[SevenNet-0 (machine-learned potential)] orthorhombic NbO₄Ta [Pmmm], ε_[010] = -1.2%, uniaxial: energy difference ΔE with respect to the unstrained lattice = 2.090 meV per atom, uniaxial stress σ (positive in tension) = -4.509 GPa
[EAM (force field)] hexagonal Laves phase Fe₂Ti, ε_[0001] = +1.2%, uniaxial: energy difference ΔE with respect to the unstrained lattice = 1.354 meV per atom, uniaxial stress σ (positive in tension) = 2.706 GPa
[PBEsol] monoclinic Al₂N₄ScY [P2/m], (010) biaxial strain, ε = -4.5%: energy difference ΔE with respect to the unstrained lattice = 68.18 meV per atom, average in-plane normal stress (+ tensile, − compressive) = -24.22 GPa
[r2SCAN] monoclinic AlCs₂GaS₄ [C2], under biaxial strain of +2.4% in the (001) plane, other dimensions fixed: energy difference ΔE with respect to the unstrained lattice = 2.948 meV per atom, average in-plane normal stress (+ tensile, − compressive) = 0.687 GPa
[CHGNet 0.3.0 (machine-learned potential)] orthorhombic LaSb₂ [Cmcm], (001) biaxial strain, ε = +1% (remark: doubtful: it relaxed to a cell whose proportions differ from the given one's by over 8%): energy difference ΔE with respect to the unstrained lattice = 1.121 meV per atom, average in-plane normal stress (+ tensile, − compressive) = 0.593 GPa
[PBEsol] tetragonal Hf₃Nb₂O₁₀ [I4/mmm], (001) biaxial strain, ε = -2.4% (remark: doubtful: two programs disagree under PBEsol): energy difference ΔE with respect to the unstrained lattice = 25.11 meV per atom
[PBE] chalcopyrite AlCuS₂, ε_[001] = -2%, uniaxial: energy difference ΔE with respect to the unstrained lattice = 1.434 meV per atom, uniaxial stress σ (positive in tension) = -1.157 GPa
[PET-OMat-S (machine-learned potential)] monoclinic As₂Ga₆PSb₃ [Pm], ε_[010] = +1%, uniaxial: energy difference ΔE with respect to the unstrained lattice = 0.655 meV per atom, uniaxial stress σ (positive in tension) = 0.799 GPa
[SevenNet-l3i5+D3(BJ) (machine-learned potential)] tetragonal AlInN₄Y₂ [P4̄m2], ε_[100] = +0.5%, uniaxial: energy difference ΔE with respect to the unstrained lattice = 0.090 meV per atom, uniaxial stress σ (positive in tension) = 0.371 GPa
[PBEsol] trigonal MgO₄Zn₃ [P3m1], (112̄0) biaxial strain, ε = -1.2%: energy difference ΔE with respect to the unstrained lattice = 1.824 meV per atom, average in-plane normal stress (+ tensile, − compressive) = -2.037 GPa
[PBE] Hg4ZnS5 [R3m], -2.4% biaxial strain in the (10-10) plane: energy difference ΔE with respect to the unstrained lattice = 7.123 meV per atom, average in-plane normal stress (+ tensile, − compressive) = -1.868 GPa
[r2SCAN] YSc2N3 [C2/m], +3% biaxial strain in the (100) plane, other dimensions held (remark: doubtful): energy difference ΔE with respect to the unstrained lattice = 31.68 meV per atom